hybrid DFT (HSE06) gives a substitutional rhodium impurity at the silicon site in zinc-blende GeSi (F-43m) a nearest-neighbour Rh–Ge distance, charge state +1 of 2.41 angstrom, a Rh dopant offset from the lattice site at q = +1 of 0.09 angstrom, a nearest-neighbour Rh–Ge distance, charge state 0 of 2.38 angstrom, a Rh dopant offset from the lattice site at q = 0 of 0.07 angstrom, a nearest-neighbour Rh–Ge distance, charge state -1 of 2.32 angstrom and a Rh dopant offset from the lattice site at q = -1 of 0.31 angstrom.